Computed values

Mn2ZnGa2 [C2/m]
functional: r²SCAN
formation enthalpy: -0.05 eV/atom

Sc6Mg5Ge [Cmmm]
functional: r²SCAN
minimum Sc–Ge interatomic distance: 2.92 Å
minimum Sc–Mg interatomic distance: 2.99 Å

K2MnS2 [Ibam]
functional: r2SCAN+rVV10
band gap pressure coefficient: 131 meV/GPa
theoretical band gap volume deformation potential: -3.98 eV
theoretical volume deformation potential of the minimum direct band gap: -3.68 eV
d ln μ/d ln V of the magnetic moment μ: 0.16
B: 30.4 GPa

BaPdScSe3 [P2_1/m]
functional: r2SCAN+rVV10
mean imaginary part of the interband dielectric function from 800 to 2500 nm: 3.5

GdPaTe4 [Imm2]
functional: r2SCAN+rVV10
partial DOS of Gd 5d states at E_F per eV and Gd atom: 0.11
partial DOS of Gd 4f states at E_F per eV and Gd atom: 0.015
partial DOS of Pa 6d states at E_F per eV and Pa atom: 0.10
partial DOS of Pa 5f states at E_F per eV and Pa atom: 0.80
partial DOS of Te 5s states at E_F per eV and Te atom: 0.004
partial DOS of Te 5p states at E_F per eV and Te atom: 0.057

TiTaSi2P2 [P4mm]
functional: r²SCAN
remark: metallic, and in good metals electrons carry most of the heat
PBEsol Wiedemann-Franz electronic thermal conductivity κ_el at room temperature: 36 W m-1 K-1
bulk/shear modulus ratio: 1.82
longitudinal elastic wave velocity (v_l): 6.62 km s⁻¹
shear-wave speed c_s: 3.73 km s⁻¹
Debye velocity: 4.15 km s⁻¹
Debye temperature: 502 K
amorphous limit of the lattice thermal conductivity: 1.3 W m-1 K-1

IrPt3Sb8 [R-3]
functional: r²SCAN
average Bader charge of Ir: -0.87 e
average Bader charge of Pt: -0.89 e
average Bader charge of Sb: 0.44 e

BaGeOF4 [Pbcm]
functional: r²SCAN
C44: 32.4 GPa
C55: 11.4 GPa
C66: 30.9 GPa

MnCrTi(PO4)3 [R3c]
functional: r2SCAN+U
depth of the opposite-spin VBM below the overall VBM: 0.33 eV
opposite-spin conduction band edge above the CBM: 0.01 eV

KFeCl4 [Pnna]
functional: r2SCAN+U+rVV10
electron effective mass m_n* (density of states): 32 mₑ
N_c at room temperature: 4.5e+21 per cm³
separation between the lowest conduction band and the next one of the same spin: 0.00 eV
hole effective mass m_p*: 13 mₑ
m_dh*: 9.8 mₑ
effective DOS N_v (T = 300 K): 7.7e+20 per cm³

Ti3V2Sb(PO4)6 [R3]
functional: r2SCAN+U
net magnetization: 0.14 μB per atom

Na2PtTe2 [Cmc2_1]
functional: r2SCAN+rVV10
formation enthalpy: -0.79 eV/atom

Y4CSe3 [Cmmm]
functional: r²SCAN
ρλ figure of merit along the worst transport axis: 30.9 ×10⁻¹⁶ Ω m²

GaPSe3S [P1]
functional: r2SCAN+rVV10
number of electrons in occupied 4s states per Ga atom: 1.0
barycentre of the filled part of the Ga 4s band referenced to the valence band edge E_v: -7.36 eV
number of electrons in occupied 4p states per Ga atom: 1.7
number of electrons in occupied 3p states per P atom: 2.9
number of electrons in occupied 4p states per Se atom: 4.3
barycentre of the filled part of the Se 4p band referenced to the valence band edge E_v: -2.38 eV

inverse spinel copper ferrite [Imma]
functional: r2SCAN+U
bulk/shear modulus ratio: 2.74
longitudinal elastic wave velocity (v_l): 7.08 km s⁻¹
shear-wave speed c_s: 3.51 km s⁻¹
Debye velocity: 3.94 km s⁻¹
Debye temperature: 534 K
amorphous limit of the lattice thermal conductivity: 1.6 W m-1 K-1

LaIrPtGa2 [P4/nmm]
functional: r²SCAN
mean atomic volume: 19.2 Å³ per atom

PdCu5Zn4 [C2/m]
functional: r²SCAN
compression modulus: 142 GPa

MgMnS2 [R3m]
functional: r²SCAN
magnitude of the Mn quadrupole coupling constant: 3.35 MHz
highest ν_NQR(Mn): 0.920 MHz

La2Pt4AgAl3 [P-4m2]
functional: r²SCAN
formation enthalpy: -1.04 eV/atom

ThHg2Cd [Fm-3m]
functional: r²SCAN
Im ε_inter at ħω = 0.5 eV: 142
Im ε_inter at ħω = 0.75 eV: 54
Im ε_inter at ħω = 1 eV: 33
Im ε_inter at ħω = 1.25 eV: 20
Im ε_inter at ħω = 1.5 eV: 16
Im ε_inter at ħω = 2 eV: 15

GdHO (gadolinium oxyhydride) [F-43m]
functional: r²SCAN
band gap pressure coefficient: 2.0 meV/GPa
theoretical band gap volume deformation potential: -0.25 eV
theoretical volume deformation potential of the minimum direct band gap: -0.44 eV
d ln μ/d ln V of the magnetic moment μ: 0.02
B: 128 GPa

Sr2ZrPt4Ga3 [P-4m2]
functional: r²SCAN
hyperbolic bandwidth: 0.00 eV
mean imaginary part of the interband dielectric function from 800 to 2500 nm: 36

La2ZnSi3 [P-6m2]
functional: r²SCAN
R(450 nm): 50 %
R(550 nm): 51 %
R(633 nm): 54 %
R(650 nm): 54 %

BaZr2F10 [C2/c]
functional: HSE06
theoretical E_gap: 8.30 eV